Simulation summary

[r²SCAN] Ag2CdI4 in I-42m, neutral I vacancy, 35-atom cell: computed widest gap in the density of states around E_F = 1.729 eV, computed gap between the highest occupied and lowest unoccupied levels = 0.000 eV